WMoMgCdO<sub>8</sub> in P2
functional: DFT (PBE)
average distance between W and its 4 nearest neighbours: 1.850 angstrom
average distance between Mo and its 4 nearest neighbours: 1.853 angstrom

WZn<sub>6</sub>TeN<sub>8</sub> in Pm
functional: DFT (PBEsol)
average distance between W and its 4 nearest neighbours: 1.880 angstrom
average distance between Te and its 4 nearest neighbours: 1.957 angstrom

WK<sub>2</sub>O<sub>4</sub> in C2/m
functional: r2SCAN meta-GGA
average distance between W and its 4 nearest neighbours: 1.792 angstrom